[optB88-vdW] Al2 Co2 Nb1 Ru2 Ta1 (P-4m2), 2 + 2 superlattice: density of electronic states g(E) within roughly 0.4 eV on either side of the Fermi level = 0.644 states/eV per atom, near-E_F spin polarization = 36.01 %, largest single-site spin moment (m_max) = 0.830 Bohr magnetons